DFT results

compound	symmetry	system	experiment	theory	result
BIrY	P21/c	-	-	r2SCAN	V/N 17.3 Å³ per atom
Ni6AlSi	Fm-3m	-	-	r2SCAN	ρ 7.93 g/cm³; formation energy with respect to competing phases 10 meV per atom; cohesive energy 4.94 eV per atom; electronic density of states at the Fermi level N(E_F) 0.67 per eV per atom
lithium hypomanganate	P-43m	-	-	r²SCAN+U	ΔE_f -1.96 eV per atom
CdInSbTe	R3m	-	-	r²SCAN+rVV10	ΔE_f -0.34 eV per atom
Au3O6Y	R-3m	-	-	r2SCAN	net magnetization 0.00 μB/atom
hexacelsian (barium aluminum silicate)	P-3	-	BaAl2Si2O8 (celsian, C2/c): density = 3.34 g/cm³	r²SCAN+rVV10	ρ 3.31 g/cm³; formation energy with respect to competing phases 7 meV per atom; cohesive energy 6.54 eV per atom
CrO6SbY	P-31c	-	-	r²SCAN+U	ΔE_f -2.46 eV per atom
zinc orthosilicate (110)	Fd-3m	-	-	r2SCAN	surface energy σ 1.03 J/m^2
Co2Pd4Sc3Sn3	I4/mmm	double counting: fixed, bands: r2scan, kelvin: 600	-	r²SCAN+DMFT at 600 K with a fixed double counting	magnetic-ion contribution to the states at the poorer edge of the DMFT gap (0 if there is no gap or a wide band sets it) 0.00 %
Ga2Mo4Ti	Pmm2	compare: mixture	-	BEEF-vdW	E_f (BEEF-vdW) -0.221 eV per atom; formation energy uncertainty from the BEEF-vdW ensemble 0.071 eV per atom; ensemble spread of the energy of decomposition into competing phases 3 meV per atom; proportion of ensemble members predicting it to be more stable than the competing-phase mixture 5 %
Ir2O7Si	P1	-	-	r²SCAN+rVV10	ΔE_f -1.45 eV per atom
CoGeMoSe6	P1	-	-	r²SCAN+rVV10	net magnetization 0.00 μB/atom